DFT results

In2O3:Se (Ia-3, 6.25% of In sites, [Se] = 1.9×10²¹ cm⁻³), periodic array of neutral dopants, site beside 6 O, at the undoped r2SCAN lattice, site symmetry 1, no spin-orbit coupling by r2SCAN (remark: not checked against measurements; another form is close in energy, and other methods may prefer it) -> doping-induced shift of the lowest sublevel of the split valence band edge -0.233 eV, spectral weight w of the lowest-lying state split from the VB edge 11 %, valence band edge shift due to doping (second split component from the bottom) 0.002 eV, Bloch spectral weight of the second level of the split VBM in order of increasing energy 46 %
orthorhombic ZrSi2 in Cmcm, carbon interstitial, most stable site, C taken from CH4 with release of H2 by r²SCAN+rVV10 on rescaled r²SCAN geometries (remark: not checked against measurements) -> E_sol (no ZPE) 3.94 eV, solution energy E_sol with r²SCAN ZPE 3.39 eV